Calculated properties

| Compound | Functional | Nearest-neighbour distance to Au at the foot of the step [Å] | q_B at the foot of the step [e] | Magnitude of the Hirshfeld spin moment at the step's foot [μ_B] |
|---|---|---|---|---|
| a single Bi adatom at a close-packed step of Au(100) | r2SCAN+rVV10 | 2.84 | 0.60 | 0.00 |